r2SCAN predicts that an O vacancy near the amorphous SiO$_{2}$/β-Ga$_{2}$O$_{3}$(010) interface (site with 3 Ga nearest neighbours, 3.7 Å into β-Ga$_{2}$O$_{3}$ from interface 1) (remark: one site in one model; a metastable level in HSE06; the same calculation in HSE06 missed its lab check) has a defect transition energy (+2/+1) measured upward from the top of the β-Ga$_{2}$O$_{3}$ valence band of 2.32 eV and a defect transition energy (+1/0) measured upward from the top of the β-Ga$_{2}$O$_{3}$ valence band of 1.94 eV.